Calculated properties

Ba3Ga4O9 (space group P-1) / PBE0, of the electrons alone, at long wavelengths / refractive index anisotropy (Δn): 0.014 / refraction index: 1.751
PbSnTeSe (space group R3m) / HSE06+D3, of the electrons alone, at long wavelengths / refractive index anisotropy (Δn): 0.096 / refraction index: 5.360
Er3Al5O12 garnet / r²SCANh, of the electrons alone, at long wavelengths / refractive index anisotropy (Δn): 0.000 / refraction index: 1.814 [observed: refractive index 1.8522 (at 589 nm)]
Sc2TiO5 (space group Amm2) / r²SCAN, of the electrons alone, at long wavelengths / refractive index anisotropy (Δn): 0.031 / refraction index: 2.097
tetragonal spinel lithium zinc niobate (space group P4322) / r²SCANh, of the electrons alone, at long wavelengths / refractive index anisotropy (Δn): 0.038 / refraction index: 2.000
C-type AlP3O9 (space group Cc) / r²SCAN, of the electrons alone, at long wavelengths / refractive index anisotropy (Δn): 0.013 / refraction index: 1.593 [observed: AlP3O9 (amorphous): refractive index 1.531 (at 546.06 nm, melt-quenched glass)]
Y3In5O12 (space group Ia-3d) / r²SCAN, of the electrons alone, at long wavelengths / refractive index anisotropy (Δn): 0.000 / refraction index: 2.044
In2AlN3 (space group Cmc21) / r²SCANh, of the electrons alone, at long wavelengths / refractive index anisotropy (Δn): 0.022 / refraction index: 2.385
BaY2(TeO3)4 (space group P-1) / r²SCANh, of the electrons alone, at long wavelengths / refractive index anisotropy (Δn): 0.131 / refraction index: 1.804
Ba8In8O19 (space group Cm) / PBE0, of the electrons alone, at long wavelengths / refractive index anisotropy (Δn): 0.046 / refraction index: 2.014
dysprosium arsenate (space group I41/amd) / r²SCANh, of the electrons alone, at long wavelengths / refractive index anisotropy (Δn): 0.108 / refraction index: 1.799
CuGaGeS4 (space group I-4) / r²SCAN, of the electrons alone, at long wavelengths / refractive index anisotropy (Δn): 0.090 / refraction index: 2.618